tetragonal PbO, nanosheet, 5L by DFT-LDA → ionization potential 4.43 eV